DFT results

oxygen vacancy near the a-ZrO2/a-Al2O3 interface, z = 1.8 Å into a-ZrO2 (z = 0 at interface 1), bonding neighbors: 4 Zr by HSE06 (remark: one site in one model; the glass itself may hold the carrier; this method missed its lab check) -> transition level above valence band of amorphous ZrO2 (+1/0) 4.55 eV, transition level below conduction band of amorphous ZrO2 (+1/0) 0.51 eV, transition level above valence band of amorphous Al2O3 (+1/0) 4.59 eV, transition level below conduction band of amorphous Al2O3 (+1/0) 0.85 eV